Calculated properties

| Compound | Space group | Theory | Remark | Result |
|---|---|---|---|---|
| Ba3PSb | No. 14 | r2SCAN+rVV10 | - | elastic constant C44 19.8 GPa; elastic constant C55 9.7 GPa; elastic constant C66 15.8 GPa; elastic constant C15 -2.9 GPa; elastic constant C25 -0.3 GPa; elastic constant C35 -7.3 GPa |
| TmPt2B (thulium platinum boride) | No. 180 | r2SCAN meta-GGA | - | elastic constant C11 269 GPa; elastic constant C12 141 GPa; elastic constant C13 140 GPa; elastic constant C33 243 GPa; elastic constant C44 49.7 GPa |
| ScO | R-3m | r2SCAN meta-GGA | - | elastic constant C11 206 GPa; elastic constant C12 77.4 GPa; elastic constant C13 99.6 GPa; elastic constant C33 330 GPa; elastic constant C44 54.6 GPa; elastic constant C14 -7.6 GPa |
| Mn3Sc3S8 (manganese scandium sulfide) | No. 12 | r2SCAN meta-GGA | - | elastic constant C44 25.5 GPa; elastic constant C55 27.1 GPa; elastic constant C66 26.8 GPa; elastic constant C15 -7.9 GPa; elastic constant C25 7.7 GPa; elastic constant C35 1.4 GPa |
| Mn-Ir-Ga compound Mn2IrGa | No. 123 | r2SCAN meta-GGA | - | elastic constant C11 209 GPa; elastic constant C12 140 GPa; elastic constant C13 114 GPa; elastic constant C33 254 GPa; elastic constant C44 110 GPa; elastic constant C66 74.0 GPa |
| Nb2PtS4Se2 | No. 12 | r2SCAN+rVV10 | - | elastic constant C44 26.1 GPa; elastic constant C55 13.3 GPa; elastic constant C66 12.2 GPa; elastic constant C15 6.0 GPa; elastic constant C25 -0.5 GPa; elastic constant C35 7.9 GPa |
| AgAu2In3SrY2 | No. 38 | r2SCAN meta-GGA | - | elastic constant C11 84.7 GPa; elastic constant C12 62.4 GPa; elastic constant C13 61.0 GPa; elastic constant C22 117 GPa; elastic constant C23 44.8 GPa; elastic constant C33 117 GPa |
| CaLa4Cu6S10 (calcium lanthanum copper sulfide) | No. 2 | r2SCAN meta-GGA | - | elastic constant C11 105 GPa; elastic constant C12 52.5 GPa; elastic constant C13 52.7 GPa; elastic constant C22 150 GPa; elastic constant C23 52.8 GPa; elastic constant C33 125 GPa |
| Pb4O(PO4)2 | P21/c | r2SCAN meta-GGA | - | elastic constant C11 84.2 GPa; elastic constant C12 18.1 GPa; elastic constant C13 13.7 GPa; elastic constant C22 80.4 GPa; elastic constant C23 14.9 GPa; elastic constant C33 50.2 GPa |
| Bi3Sb | R3m | r2SCAN+rVV10 | - | elastic constant C11 84.5 GPa; elastic constant C12 26.4 GPa; elastic constant C13 23.8 GPa; elastic constant C33 35.8 GPa; elastic constant C44 18.8 GPa; elastic constant C14 12.4 GPa |
| TbRhGe (terbium rhodium germanide) | No. 62 | r2SCAN meta-GGA | - | elastic constant C44 76.6 GPa; elastic constant C55 54.3 GPa; elastic constant C66 66.1 GPa |
| Zr2Te3 (zirconium telluride) | No. 167 | r2SCAN+rVV10 | - | elastic constant C11 86.0 GPa; elastic constant C12 32.2 GPa; elastic constant C13 53.1 GPa; elastic constant C33 111 GPa; elastic constant C44 47.2 GPa; elastic constant C14 -4.5 GPa |
| C9H10N4O4 | No. 2 | r2SCAN+rVV10 | - | elastic constant C24 -0.2 GPa; elastic constant C25 2.7 GPa; elastic constant C26 -0.6 GPa; elastic constant C34 6.3 GPa; elastic constant C35 8.5 GPa; elastic constant C36 5.3 GPa |
| Rb2Cu2TiS4 (rubidium copper titanium sulfide) | No. 132 | r2SCAN meta-GGA | - | elastic constant C11 81.8 GPa; elastic constant C12 18.1 GPa; elastic constant C13 20.5 GPa; elastic constant C33 54.6 GPa; elastic constant C44 17.5 GPa; elastic constant C66 25.5 GPa |
| Sc-Ti-Co compound ScTi4Co5 | No. 123 | r2SCAN meta-GGA | - | elastic constant C11 262 GPa; elastic constant C12 89.5 GPa; elastic constant C13 88.0 GPa; elastic constant C33 261 GPa; elastic constant C44 84.9 GPa; elastic constant C66 86.6 GPa |
| C14H11ClN2OS | P-1 | r2SCAN+rVV10 | - | elastic constant C11 13.9 GPa; elastic constant C12 9.2 GPa; elastic constant C13 8.8 GPa; elastic constant C22 19.5 GPa; elastic constant C23 7.3 GPa; elastic constant C33 31.9 GPa |
| Sc3PtC (scandium platinum carbide) | No. 74 | r2SCAN meta-GGA | - | elastic constant C44 48.2 GPa; elastic constant C55 55.9 GPa; elastic constant C66 55.6 GPa |
| C9H14O2 | No. 4 | r2SCAN+rVV10 | - | elastic constant C11 20.5 GPa; elastic constant C12 5.1 GPa; elastic constant C13 6.2 GPa; elastic constant C22 19.5 GPa; elastic constant C23 9.7 GPa; elastic constant C33 20.2 GPa |
| La-Ni-Ga compound LaNi2Ga9 | No. 191 | r2SCAN meta-GGA | elastically unstable | elastic constant C11 101 GPa; elastic constant C12 124 GPa; elastic constant C13 47.0 GPa; elastic constant C33 137 GPa; elastic constant C44 5.6 GPa |
| La8RuRh3 | C222 | r2SCAN meta-GGA | - | elastic constant C44 14.4 GPa; elastic constant C55 13.3 GPa; elastic constant C66 11.7 GPa |
| Ag2SnGeS4 | Pmn21 | r2SCAN meta-GGA | - | elastic constant C44 5.0 GPa; elastic constant C55 14.9 GPa; elastic constant C66 10.5 GPa |
| W-Ni compound WNi | No. 11 | r2SCAN meta-GGA | - | elastic constant C44 122 GPa; elastic constant C55 64.5 GPa; elastic constant C66 94.3 GPa; elastic constant C15 -17.7 GPa; elastic constant C25 -61.5 GPa; elastic constant C35 64.8 GPa |
| Ba6TeS4 | Cmcm | r2SCAN+rVV10 | - | elastic constant C11 66.5 GPa; elastic constant C12 29.4 GPa; elastic constant C13 22.1 GPa; elastic constant C22 52.6 GPa; elastic constant C23 26.4 GPa; elastic constant C33 55.9 GPa |
| Ca-Mg-Ir compound Ca2MgIr2 | No. 71 | r2SCAN meta-GGA | - | elastic constant C11 135 GPa; elastic constant C12 89.2 GPa; elastic constant C13 35.7 GPa; elastic constant C22 137 GPa; elastic constant C23 60.6 GPa; elastic constant C33 109 GPa |